Computed values

1. InBP2 (R3m), at 1.5 GPa: DFT-PBEsol change in volume -1.803 %
2. WSSe, 2D form, biaxially strained in plane by +2%: hybrid DFT (HSE06) computed smallest direct gap 1.894 eV
3. PbFe2TiO6 (R3): DFT-PBEsol density 6.867 g/cm³, mean distance to the nearest neighbour 1.982 Å, lattice constant a 5.256 Å, lattice constant c 14.03 Å, mean distance from the Pb site to its 9 nearest neighbours 2.662 Å
4. HfNi12Ga3 (P4/mmm), (001) biaxial strain, ε = -1%: DFT (LDA) (remark: doubtful) density of states within about 0.4 eV of the Fermi level 0.757 states/eV per atom
5. NaLiTaNbO6 (R3): DFT-PBE (remark: doubtful: it includes the strain energy of another functional's geometry) formation energy -2.63 eV per atom
6. ZrSiO4 (F222): DFT (r2SCAN) computed smallest direct gap 5.352 eV
7. Pb2CdSn3Te6 (P4/mmm), +0.5% uniaxial strain along [110]: MACE-MPA-0 (machine-learned potential) energy relative to the unstrained cell 0.214 meV/atom, uniaxial stress, positive in tension 0.409 GPa
8. Fe2Pb3O8 (C2): PBE+U lattice constant a 9.732 Å, lattice constant b 5.982 Å, lattice constant c 7.184 Å, β of the conventional cell 98.10 °